Computed values

We ran r2SCAN on the (111) surface of CrRhPt2 (P4/mmm) and found that its surface energy per unit area is 2.0 J/m^2.
When Co3Ni20B6 (Fm-3m) is calculated with r2SCAN, the crystallographic density D_x is 8.48 g cm⁻³, the formation energy with respect to competing phases is 28 meV atom⁻¹, the cohesion energy is 5.15 eV/atom and the total DOS at the Fermi energy is 0.51 per eV per atom.
We ran r²SCAN+U on monoclinic Y2AgNiO5 (C2/m) and found that its net spin moment is 0.0 μB per atom.
We ran r2SCAN on MnCo2As (Cmcm) and found that its shear modulus is 50 GPa and its tensile modulus is 132 GPa.
We ran r2SCAN on tetragonal MgMoO (P4/nmm) and found that its net spin moment is 0.0 μB per atom.
When monoclinic Ni2SiO5 (P21/c) is calculated with r²SCAN+U, the largest site-resolved magnetic moment is 1.20 μB, the net magnetization is 0.27 T, the magnitude of the spin polarization at the Fermi level is 100 % and the FM stabilisation energy against the most favourable competing order is 14 meV per magnetic atom.
We ran r²SCAN+rVV10 on orthorhombic Co3In3P4 (Pmn21) (remark: the magnetic order is undecided) and found that its largest site-resolved magnetic moment is 0.26 μB, its net magnetization is 0.01 T, its magnitude of the spin polarization at the Fermi level is 10 % and its FM stabilisation energy against the most favourable competing order is 0.0 meV per magnetic atom.
When TiSn3O5 (C2/m) is calculated with r²SCAN+rVV10, the crystallographic density D_x is 5.79 g cm⁻³, the formation energy with respect to competing phases is 57 meV atom⁻¹, the cohesion energy is 5.33 eV/atom and the total DOS at the Fermi energy is 0.01 per eV per atom.
When La12Cu5AlSi3Te3S25 (P1) is calculated with rev-vdW-DF2, the net spin moment is 0.0 μB per atom.
We ran r2SCAN on cubic Sc4MnNi (F-43m) and found that its ΔH_f is -0.2 eV/atom.
When monoclinic ZrWO2N2 (P21) is calculated with HSE06, the calculated minimum vertical gap between the valence and conduction bands is 2.98 eV.
We ran r2SCAN on orthorhombic Ta3W (Immm) and found that its cell volume per atom is 17 Å^3/atom.
We ran r2SCAN on tetragonal Y2FeRu (I4/mmm) and found that its net spin moment is 0.0 μB per atom.
When ZrCoPdIn (F-43m) is calculated with PBEsol, the largest site-resolved magnetic moment is 1.07 μB, the net magnetization is 0.00 T, the magnitude of the spin polarization at the Fermi level is 0.00 % and the FM stabilisation energy against the most favourable competing order is -35 meV per magnetic atom.
When cubic CrPoI (F-43m) is calculated with HSE06, the calculated E_gap is 1.1 eV.
We ran r²SCAN+rVV10 on triclinic IrWSe5 (P1) (no spin) and found that its crystallographic density D_x is 8.38 g cm⁻³, its cohesion energy is 4.62 eV/atom and its total DOS at the Fermi energy is 0.181 per eV per atom.